Relaxed structures from a DFT study of these cases:
- N on Si's site with added H near the interface of Si3N4 on Si(001)
- N on Si's site near the interface of Si3N4 on Si(001)

They can include metastable forms and reference structures, such as a clean host or a free molecule. Learned potentials proposed many of the starting structures, and made any amorphous part.

A periodic cell (H19N73Si162, charge +1, net moment 1 μB), relaxed in r2SCAN:
254
Lattice="11.5491 0 0 0 11.5491 0 0.5542 0.4135 28.1478" pbc="T T T"
N 6.861 3.519 0.028
Si 6.566 8.94 0.042
N 11.401 5.019 0.097
N 6.557 10.628 0.123
H 0.1 5.985 0.275
N 4.039 3.926 0.468
N 4.157 0.208 0.575
Si 9.715 0.445 0.802
Si 9.921 4.542 0.977
Si 9.722 8.458 0.968
Si 2.48 3.449 1.148
Si 5.642 3.784 1.215
Si 2.548 11.505 1.238
Si 2.815 7.705 1.331
Si 5.646 11.398 1.415
Si 5.213 7.816 1.545
Si 9.966 2.351 2.221
Si 2.123 5.644 2.35
Si 9.767 6.372 2.376
Si 5.885 5.79 2.513
Si 9.632 10.185 2.49
Si 5.992 1.898 2.579
Si 2.159 9.616 2.581
Si 2.265 1.788 2.707
Si 5.718 9.655 2.935
Si 8.036 2.133 3.73
Si 0.176 6.024 3.706
Si 0.196 2.117 3.794
Si 7.876 6.022 3.776
Si 0.092 9.847 3.78
Si 3.965 5.744 3.892
Si 7.829 9.814 3.962
Si 4.144 1.901 4.058
Si 3.838 9.702 4.224
Si 7.927 4.048 5.122
Si 0.174 4.076 5.116
Si 0.157 0.191 5.202
Si 7.893 0.238 5.232
Si 0.151 7.884 5.158
Si 4.042 3.896 5.303
Si 3.944 7.666 5.327
Si 7.857 7.848 5.256
Si 4 0.09 5.497
Si 9.822 4.019 6.529
Si 9.803 0.141 6.617
Si 2.056 3.993 6.564
Si 6.016 3.994 6.562
Si 2.008 7.801 6.618
Si 5.932 7.794 6.604
Si 9.802 7.803 6.594
Si 6.009 0.147 6.687
Si 2.006 0.164 6.692
Si 9.803 2.115 7.934
Si 2.03 2.116 7.986
Si 5.972 2.109 7.98
Si 2.042 5.886 7.967
Si 5.965 5.886 7.967
Si 9.803 5.877 7.988
Si 2.051 9.723 7.971
Si 5.973 9.712 7.971
Si 9.798 9.729 7.974
Si 4 2.11 9.289
Si 7.895 2.11 9.33
Si 4.001 5.913 9.28
Si 4.011 9.706 9.28
Si 11.684 2.112 9.361
Si 7.858 5.873 9.359
Si 11.722 5.859 9.38
Si 7.87 9.691 9.358
Si 11.713 9.699 9.369
Si 4.008 11.664 10.548
Si 7.887 11.698 10.613
Si 11.704 11.692 10.636
Si 3.988 4.029 10.672
Si 4.005 7.794 10.696
Si 7.838 3.982 10.787
Si 11.734 3.979 10.81
Si 7.86 7.764 10.754
Si 11.718 7.764 10.758
Si 2.12 11.66 11.93
Si 5.917 11.673 11.893
Si 9.79 11.645 11.982
Si 5.827 3.986 12.122
Si 9.786 4.037 12.123
Si 5.9 7.749 12.102
Si 9.786 7.749 12.116
Si 2.114 7.756 12.121
Si 2.174 3.988 12.166
Si 5.687 1.957 13.335
Si 9.796 2.029 13.286
Si 2.059 9.783 13.313
Si 5.973 9.793 13.26
Si 2.322 1.948 13.369
Si 9.789 9.728 13.356
Si 2.138 5.876 13.63
Si 5.855 5.856 13.597
Si 9.788 5.899 13.611
N 4.011 1.793 14.406
Si 7.751 1.996 14.53
Si 4.037 10.024 14.523
Si 11.814 1.995 14.597
Si 7.854 9.721 14.672
Si 11.701 9.762 14.711
H 4.014 2.686 14.949
Si 7.795 5.844 14.938
Si 11.752 5.917 14.997
Si 4.007 5.925 15.154
Si 3.991 0.457 15.864
Si 7.863 11.707 15.917
Si 4.098 8.241 15.954
Si 11.615 11.714 16.016
Si 7.842 3.737 16.067
Si 11.73 3.783 16.086
Si 7.756 7.876 16.164
Si 11.833 7.978 16.254
Si 3.985 4.082 16.914
H 9.607 9.794 17.113
Si 1.979 0.313 17.335
Si 6.001 0.258 17.29
Si 9.675 0.686 17.285
Si 9.794 3.151 17.273
Si 9.735 8.31 17.314
Si 5.867 8.587 17.432
Si 2.36 8.717 17.378
Si 6.171 3.275 17.663
Si 1.794 3.362 17.751
N 5.905 10.232 18.074
N 2.158 10.32 18.199
N 6.245 1.597 18.425
N 1.64 1.685 18.455
N 2.779 7.466 18.53
N 5.642 7.485 18.756
N 9.813 4.015 18.854
N 1.322 4.577 18.947
H 11.588 7.222 18.901
H 6.474 10.229 18.926
N 6.67 4.377 18.956
H 6.446 6.898 18.957
N 4.026 5.135 19.413
Si 4.184 6.886 19.409
N 11.166 9.91 19.399
Si 9.949 11.166 19.394
Si 1.364 7.375 19.53
Si 9.85 8.729 19.618
Si 8.242 4.088 19.669
Si 11.328 4.273 19.761
Si 1.281 10.197 19.751
Si 0.802 1.395 20.035
N 8.789 10.093 20.131
N 10.693 0.893 20.194
Si 6.419 1.708 20.2
Si 5.389 4.334 20.194
Si 2.462 4.937 20.27
H 10.066 1.665 20.395
N 1.675 8.784 20.515
N 7.841 2.627 20.589
N 0.52 2.949 20.645
N 5.12 2.736 20.695
N 1.748 6.382 20.814
N 1.621 11.57 20.78
H 4.019 10.291 20.857
N 9.31 7.768 20.978
H 6.138 8.68 21.028
N 8.408 5.054 21.088
N 4.164 7.194 21.18
N 10.961 5.079 21.272
N 5.998 0.579 21.483
Si 2.592 7.772 21.521
H 6.533 5.818 21.622
Si 8.368 9.229 21.598
N 5.784 5.138 21.666
Si 9.607 6.162 21.688
N 6.638 9.243 21.715
N 3.098 4.405 21.801
N 4.001 10.412 21.871
Si 11.261 3.491 22.04
Si 8.318 3.586 21.984
Si 4.901 1.813 22.15
Si 4.288 5.732 22.221
Si 2.668 11.493 22.223
N 3.186 1.597 22.348
Si 5.713 10.588 22.284
N 9.799 2.767 22.365
H 11.597 8.796 22.515
Si 2.518 3.125 22.826
H 11.033 11.564 22.799
N 11.313 7.977 23.042
N 2.416 8.1 23.107
N 0.835 3.048 23.208
N 8.974 9.54 23.231
N 9.297 6.42 23.418
N 8.008 3.806 23.693
N 5.452 2.037 23.81
Si 9.826 8.085 23.834
N 2.108 10.853 23.795
N 10.9 11.522 23.809
N 8.232 0.944 23.853
Si 9.119 2.41 23.894
N 4.222 5.96 23.922
Si 1.114 7.439 23.927
N 6.063 10.829 23.994
N 1.367 5.797 24.086
H 4.44 7.924 24.239
Si 9.237 11.08 24.18
Si 2.679 9.262 24.315
Si 6.599 0.885 24.444
N 3.095 3.538 24.365
H 0.603 5.287 24.521
Si 8.397 5.323 24.476
N 4.312 8.829 24.68
Si 11.999 2.749 24.834
Si 2.83 5.21 24.751
Si 0.807 11.545 24.773
N 7.048 6.297 24.883
Si 5.5 5.641 25.022
N 10.292 2.513 25.059
Si 4.473 2.796 25.067
N 1.416 8.443 25.32
Si 5.569 9.771 25.28
N 1.304 1.489 25.529
N 10.107 8.396 25.554
N 5.244 4.138 25.79
N 11.956 4.089 25.896
N 8.816 10.834 25.855
N 9.116 4.876 26.007
N 11.897 10.716 26.145
N 6.584 1.006 26.188
Si 10.315 3.721 26.243
N 3.932 1.731 26.313
N 6.992 8.836 26.279
Si 11.673 9.037 26.26
Si 6.777 7.072 26.444
Si 8.828 9.222 26.355
N 2.819 5.336 26.491
N 4.754 10.579 26.512
N 5.2 6.517 26.573
Si 2.312 1.713 26.94
Si 5.041 0.63 27
H 4.048 10.032 26.986
Si 8.006 11.932 27.034
Si 4.448 5.059 27.075
Si 1.42 4.572 27.162
H 10.271 3.242 27.623
Si 8.584 5.071 27.678
N 7.798 6.575 27.689
Si 12.003 11.071 27.825
N 9.038 1.319 27.906
N 2.059 3.176 27.939
H 2.983 8.3 28.049
N 11.609 9.243 28.027
N 2.042 11.877 27.994
H 7.757 2.965 28.122
H 8.395 7.301 28.073
N 8.849 8.994 28.064

A periodic cell (H19N73Si162, charge +1, net moment 1 μB), relaxed in r2SCAN:
254
Lattice="11.5491 0 0 0 11.5491 0 0.5542 0.4135 28.1478" pbc="T T T"
N 6.875 3.529 0.026
Si 6.572 8.95 0.029
N 11.416 5.02 0.104
N 6.57 10.639 0.121
H 0.1 5.994 0.262
N 4.048 3.927 0.463
N 4.166 0.217 0.572
Si 9.726 0.444 0.8
Si 9.93 4.545 0.969
Si 9.729 8.466 0.953
Si 2.491 3.45 1.14
Si 5.652 3.79 1.209
Si 2.557 11.512 1.231
Si 2.822 7.711 1.326
Si 5.655 11.404 1.409
Si 5.223 7.824 1.536
Si 9.971 2.353 2.228
Si 2.133 5.649 2.348
Si 9.772 6.377 2.376
Si 5.891 5.796 2.508
Si 9.64 10.18 2.496
Si 6.001 1.905 2.578
Si 2.166 9.62 2.58
Si 2.275 1.795 2.708
Si 5.725 9.658 2.932
Si 8.043 2.133 3.733
Si 0.185 6.019 3.699
Si 0.207 2.116 3.793
Si 7.882 6.021 3.771
Si 0.099 9.846 3.779
Si 3.974 5.744 3.89
Si 7.833 9.815 3.963
Si 4.154 1.902 4.056
Si 3.845 9.706 4.223
Si 0.181 4.077 5.121
Si 7.933 4.05 5.125
Si 0.164 0.191 5.205
Si 7.901 0.239 5.236
Si 0.158 7.879 5.158
Si 4.05 3.898 5.307
Si 3.955 7.664 5.328
Si 7.864 7.845 5.255
Si 4.009 0.09 5.499
Si 9.83 4.014 6.53
Si 9.811 0.138 6.618
Si 2.066 3.989 6.569
Si 6.025 3.99 6.566
Si 2.015 7.798 6.616
Si 5.941 7.789 6.606
Si 9.808 7.788 6.589
Si 6.018 0.145 6.689
Si 2.014 0.163 6.693
Si 9.81 2.112 7.937
Si 2.037 2.112 7.993
Si 5.978 2.104 7.985
Si 2.05 5.884 7.972
Si 5.972 5.882 7.972
Si 9.809 5.867 7.997
Si 2.059 9.721 7.97
Si 5.981 9.708 7.971
Si 9.806 9.716 7.96
Si 4.009 2.104 9.295
Si 7.904 2.103 9.334
Si 4.009 5.906 9.284
Si 4.019 9.7 9.278
Si 7.886 9.677 9.348
Si 11.689 2.106 9.364
Si 11.73 5.843 9.389
Si 7.865 5.852 9.369
Si 11.712 9.685 9.357
Si 4.014 11.655 10.55
Si 7.901 11.679 10.598
Si 11.703 11.676 10.619
Si 3.996 4.025 10.677
Si 4.013 7.791 10.693
Si 7.868 7.755 10.749
Si 7.829 3.962 10.806
Si 11.755 3.965 10.827
Si 11.728 7.759 10.755
Si 2.105 11.661 11.908
Si 5.944 11.675 11.875
Si 9.797 11.646 11.977
Si 9.793 4.027 12.124
Si 2.122 7.747 12.12
Si 5.91 7.737 12.099
Si 9.795 7.746 12.114
Si 5.818 3.947 12.151
Si 2.198 3.953 12.189
Si 5.979 9.79 13.239
Si 9.803 2.025 13.3
Si 9.8 9.731 13.35
Si 2.072 9.785 13.296
Si 2.436 1.899 13.389
Si 5.583 1.904 13.362
Si 5.851 5.847 13.594
Si 2.156 5.869 13.625
Si 9.795 5.896 13.607
N 4.018 1.548 14.228
Si 7.715 1.997 14.511
Si 4.05 9.999 14.521
Si 0.315 1.996 14.578
Si 7.856 9.727 14.66
Si 11.718 9.766 14.703
Si 7.796 5.845 14.931
Si 11.767 5.914 14.988
Si 4.013 5.954 15.165
H 3.929 3.14 15.598
Si 4.002 0.492 15.739
Si 4.107 8.227 15.937
Si 7.871 11.716 15.902
Si 11.627 11.727 16.003
Si 7.843 3.735 16.059
Si 11.749 3.782 16.078
Si 7.764 7.884 16.153
Si 11.847 7.982 16.242
Si 3.983 4.019 16.794
H 9.616 9.802 17.102
Si 2.012 0.339 17.305
Si 5.98 0.294 17.251
Si 9.684 0.697 17.268
Si 9.805 3.163 17.257
Si 9.746 8.318 17.303
Si 5.866 8.607 17.417
Si 2.381 8.734 17.369
Si 6.156 3.313 17.657
Si 1.826 3.397 17.751
N 5.87 10.263 18.029
N 2.178 10.342 18.178
N 6.237 1.617 18.408
N 1.656 1.704 18.437
N 2.796 7.493 18.532
N 9.825 4.03 18.841
N 5.656 7.53 18.765
N 1.339 4.604 18.949
H 11.602 7.247 18.903
H 6.354 10.271 18.93
N 6.674 4.404 18.952
H 6.464 6.951 18.969
N 4.042 5.178 19.447
Si 4.201 6.913 19.416
N 11.183 9.925 19.382
Si 9.964 11.179 19.374
Si 1.38 7.4 19.528
Si 9.868 8.743 19.606
Si 8.25 4.105 19.651
Si 11.343 4.29 19.749
Si 1.3 10.22 19.73
Si 0.817 1.414 20.012
N 8.811 10.107 20.124
N 10.707 0.908 20.171
Si 6.421 1.729 20.18
Si 5.398 4.367 20.196
H 10.079 1.684 20.349
Si 2.482 4.969 20.268
N 1.691 8.814 20.511
N 7.849 2.64 20.571
N 0.529 2.961 20.634
N 5.132 2.763 20.692
N 1.762 6.411 20.817
N 1.635 11.592 20.766
H 4.017 10.29 20.858
N 9.323 7.783 20.97
H 6.141 8.686 21.035
N 8.417 5.067 21.076
N 4.184 7.233 21.192
N 10.972 5.093 21.265
N 6.003 0.599 21.472
Si 2.607 7.8 21.517
H 6.544 5.839 21.638
Si 8.379 9.245 21.582
N 5.798 5.156 21.68
Si 9.616 6.173 21.674
N 6.649 9.265 21.703
N 3.101 4.429 21.808
N 4.007 10.429 21.87
Si 11.268 3.502 22.026
Si 8.325 3.597 21.967
Si 4.909 1.836 22.139
Si 4.296 5.757 22.218
Si 2.674 11.514 22.21
N 3.194 1.616 22.344
Si 5.721 10.609 22.271
N 9.806 2.777 22.354
H 11.604 8.8 22.492
Si 2.524 3.144 22.82
H 11.04 11.581 22.793
N 11.321 7.992 23.036
N 2.421 8.119 23.105
N 0.84 3.063 23.202
N 8.979 9.555 23.223
N 9.301 6.435 23.408
N 8.015 3.82 23.681
N 8.238 0.958 23.848
N 5.459 2.053 23.806
Si 9.831 8.1 23.82
N 2.113 10.873 23.789
N 10.905 11.536 23.802
Si 9.126 2.426 23.88
N 4.225 5.978 23.925
Si 1.121 7.455 23.919
N 6.068 10.846 23.986
N 1.37 5.813 24.09
H 4.441 7.939 24.238
Si 9.242 11.093 24.168
Si 2.683 9.281 24.307
Si 6.605 0.902 24.436
N 3.096 3.551 24.366
H 0.601 5.303 24.513
Si 8.402 5.337 24.46
Si 2.834 5.224 24.747
N 4.315 8.845 24.681
Si 12.005 2.762 24.826
Si 0.812 11.558 24.764
N 7.053 6.309 24.878
Si 5.504 5.653 25.017
N 10.296 2.527 25.051
Si 4.477 2.809 25.058
N 1.423 8.458 25.315
Si 5.574 9.788 25.269
N 1.307 1.502 25.526
N 10.113 8.407 25.545
N 5.251 4.149 25.786
N 8.824 10.847 25.848
N 11.959 4.098 25.898
N 9.121 4.892 25.998
N 11.9 10.73 26.139
N 6.594 1.019 26.185
Si 10.317 3.733 26.232
Si 11.677 9.049 26.248
N 3.94 1.742 26.309
N 7 8.847 26.275
Si 8.835 9.233 26.343
Si 6.784 7.082 26.438
N 2.825 5.345 26.491
N 4.771 10.59 26.513
N 5.208 6.526 26.575
Si 2.319 1.722 26.931
Si 5.052 0.644 26.992
H 4.051 10.048 26.972
Si 8.016 11.942 27.024
Si 4.456 5.067 27.069
Si 1.429 4.578 27.158
H 10.253 3.258 27.615
Si 8.591 5.084 27.666
N 7.804 6.587 27.686
Si 12.013 11.076 27.818
N 9.05 1.321 27.909
N 2.067 3.181 27.936
H 2.988 8.302 28.045
N 11.618 9.25 28.018
N 2.049 11.886 27.989
H 7.766 2.974 28.111
H 8.406 7.312 28.065
N 8.857 9.006 28.056

A periodic cell (H19N73Si162, charge +2), relaxed in r2SCAN:
254
Lattice="11.5491 0 0 0 11.5491 0 0.5542 0.4135 28.1478" pbc="T T T"
N 6.86 3.521 0.03
N 11.406 5.021 0.091
Si 6.572 8.942 0.053
N 6.561 10.631 0.126
H 0.1 5.989 0.267
N 4.04 3.932 0.464
N 4.159 0.208 0.573
Si 9.719 0.449 0.803
Si 9.929 4.542 0.981
Si 9.73 8.458 0.972
Si 2.482 3.456 1.148
Si 5.642 3.789 1.218
Si 2.549 11.51 1.241
Si 2.81 7.712 1.333
Si 5.646 11.402 1.417
Si 5.209 7.819 1.548
Si 9.967 2.354 2.225
Si 2.12 5.651 2.352
Si 9.768 6.373 2.377
Si 5.882 5.794 2.517
Si 9.631 10.189 2.491
Si 5.988 1.903 2.582
Si 2.154 9.621 2.583
Si 2.263 1.794 2.707
Si 5.714 9.659 2.937
Si 8.033 2.139 3.73
Si 0.173 6.029 3.711
Si 0.194 2.121 3.798
Si 7.873 6.027 3.777
Si 0.087 9.853 3.785
Si 3.96 5.75 3.894
Si 7.825 9.819 3.962
Si 4.139 1.907 4.06
Si 3.833 9.707 4.226
Si 0.166 4.081 5.12
Si 7.919 4.054 5.122
Si 0.148 0.196 5.209
Si 7.883 0.244 5.231
Si 0.141 7.889 5.164
Si 4.035 3.902 5.305
Si 3.936 7.671 5.33
Si 7.85 7.854 5.257
Si 3.991 0.096 5.498
Si 9.81 4.025 6.531
Si 9.789 0.148 6.621
Si 2.048 3.998 6.565
Si 6.008 3.999 6.562
Si 1.999 7.81 6.621
Si 5.923 7.801 6.606
Si 9.79 7.809 6.602
Si 1.998 0.171 6.696
Si 6 0.155 6.687
Si 9.78 2.123 7.937
Si 2.022 2.124 7.991
Si 5.958 2.116 7.982
Si 2.03 5.892 7.965
Si 5.955 5.892 7.966
Si 9.781 5.879 7.996
Si 2.041 9.73 7.977
Si 5.96 9.721 7.972
Si 9.775 9.736 7.981
Si 3.991 2.113 9.296
Si 7.873 2.117 9.339
Si 3.989 5.918 9.275
Si 4.001 9.727 9.286
Si 11.666 2.107 9.352
Si 7.835 5.871 9.375
Si 11.709 5.859 9.376
Si 7.846 9.703 9.372
Si 11.697 9.723 9.367
Si 7.86 0.162 10.626
Si 3.999 11.675 10.569
Si 11.698 0.157 10.651
Si 3.984 4.041 10.671
Si 4.003 7.801 10.683
Si 11.671 7.775 10.735
Si 7.793 3.982 10.81
Si 11.697 3.976 10.799
Si 7.827 7.767 10.763
Si 5.902 0.18 11.924
Si 2.111 11.716 11.953
Si 9.773 11.659 11.978
Si 2.156 3.915 12.14
Si 9.755 4.03 12.124
Si 2.091 7.832 12.073
Si 5.869 7.768 12.13
Si 9.757 7.764 12.118
Si 5.782 3.958 12.173
Si 9.777 2.031 13.296
Si 2.05 9.824 13.322
Si 5.962 9.825 13.258
Si 5.549 1.962 13.441
Si 1.827 5.883 13.398
Si 9.773 9.745 13.352
Si 2.425 1.95 13.474
Si 5.847 5.852 13.624
Si 9.732 5.902 13.598
N 3.996 1.758 14.421
Si 7.705 1.999 14.516
Si 4.034 10.065 14.525
Si 11.827 1.991 14.578
H 2.906 5.705 14.713
Si 7.843 9.738 14.669
Si 11.686 9.784 14.703
Si 7.776 5.849 14.968
Si 11.664 5.923 15.016
Si 4.276 5.994 15.482
Si 3.988 0.543 15.815
Si 7.861 11.721 15.916
Si 4.126 8.331 15.988
Si 11.611 11.727 16.022
Si 7.832 3.725 16.066
Si 11.726 3.767 16.072
Si 7.761 7.899 16.168
Si 11.823 8.004 16.24
H 9.604 9.808 17.122
Si 1.989 0.323 17.32
Si 5.998 0.271 17.283
Si 9.671 0.682 17.292
Si 9.788 3.14 17.279
Si 9.736 8.323 17.322
Si 2.352 8.733 17.372
Si 4.012 4.301 17.492
Si 5.896 8.631 17.452
Si 6.21 3.242 17.707
Si 1.761 3.345 17.768
N 5.928 10.26 18.106
N 2.163 10.326 18.194
N 6.295 1.581 18.446
N 1.623 1.681 18.462
N 2.769 7.445 18.501
N 5.637 7.484 18.739
N 9.813 4.01 18.86
N 1.288 4.586 18.935
H 11.578 7.218 18.88
H 6.558 10.284 18.915
N 6.706 4.377 18.97
H 6.46 6.971 19.038
N 4.029 5.079 19.25
Si 4.175 6.908 19.38
N 11.169 9.914 19.402
Si 9.951 11.172 19.405
Si 1.352 7.371 19.508
Si 9.852 8.734 19.626
Si 8.264 4.086 19.694
Si 1.285 10.201 19.743
Si 11.308 4.27 19.769
Si 0.801 1.392 20.047
N 8.792 10.095 20.14
N 10.694 0.895 20.215
Si 6.449 1.685 20.216
Si 5.431 4.298 20.19
Si 2.4 4.918 20.27
H 10.066 1.661 20.435
N 1.685 8.775 20.486
N 7.852 2.628 20.611
N 0.537 2.958 20.649
N 5.134 2.716 20.687
N 1.733 6.376 20.796
H 4.048 10.327 20.838
N 1.627 11.565 20.78
N 9.314 7.767 20.981
H 6.169 8.716 20.982
N 8.415 5.055 21.108
N 4.139 7.144 21.132
N 10.964 5.078 21.278
N 6.014 0.565 21.49
Si 2.58 7.767 21.507
N 5.774 5.156 21.617
H 6.538 5.82 21.576
Si 8.379 9.228 21.612
Si 9.616 6.167 21.703
N 6.648 9.23 21.72
N 3.121 4.395 21.752
N 4.013 10.405 21.857
Si 8.335 3.584 22.005
Si 11.272 3.494 22.051
Si 4.915 1.796 22.155
Si 4.287 5.723 22.211
Si 2.678 11.483 22.221
N 3.199 1.589 22.334
Si 5.723 10.574 22.295
N 9.814 2.766 22.376
H 11.602 8.819 22.546
Si 2.533 3.113 22.812
H 11.04 11.569 22.8
N 11.323 7.976 23.038
N 2.431 8.096 23.093
N 0.855 3.05 23.205
N 8.986 9.536 23.238
N 9.315 6.418 23.43
N 8.017 3.803 23.705
N 5.466 2.03 23.807
Si 9.84 8.083 23.846
N 2.121 10.847 23.789
N 10.913 11.519 23.81
N 8.245 0.939 23.854
Si 9.131 2.404 23.907
N 4.239 5.955 23.903
Si 1.127 7.436 23.921
N 6.075 10.82 23.996
N 1.386 5.791 24.062
H 4.458 7.921 24.23
Si 9.251 11.078 24.189
N 3.122 3.541 24.337
Si 2.693 9.257 24.312
Si 6.612 0.877 24.448
H 0.624 5.281 24.505
Si 8.411 5.321 24.49
Si 2.844 5.206 24.743
N 4.326 8.826 24.669
Si 12.013 2.749 24.834
Si 0.822 11.544 24.772
N 7.061 6.298 24.881
Si 5.513 5.643 25.019
N 10.308 2.512 25.065
Si 4.488 2.794 25.064
N 1.428 8.438 25.311
Si 5.58 9.765 25.287
N 1.322 1.491 25.521
N 10.12 8.398 25.56
N 5.252 4.14 25.783
N 11.969 4.097 25.883
N 8.827 10.834 25.86
N 9.127 4.871 26.016
N 11.917 10.714 26.143
N 6.59 1.002 26.188
Si 10.332 3.722 26.25
N 3.941 1.734 26.309
N 6.998 8.836 26.28
Si 11.688 9.037 26.264
Si 6.785 7.074 26.445
Si 8.837 9.222 26.362
N 2.828 5.335 26.477
N 4.753 10.578 26.506
N 5.205 6.519 26.562
Si 2.322 1.716 26.942
Si 5.045 0.628 27
H 4.056 10.028 26.992
Si 8.013 11.933 27.039
Si 4.455 5.061 27.071
Si 1.428 4.577 27.157
H 10.307 3.244 27.63
Si 8.589 5.07 27.687
N 7.804 6.574 27.689
Si 12.01 11.075 27.826
N 9.045 1.327 27.903
N 2.066 3.181 27.933
H 2.983 8.306 28.049
N 11.616 9.246 28.027
N 2.047 11.883 27.993
H 7.757 2.967 28.126
H 8.397 7.301 28.079
N 8.854 8.994 28.069
